r2SCAN+rVV10 gives Na2LiP (P63/mmc) a shear modulus μ of 25 GPa and a Young's modulus of 60 GPa.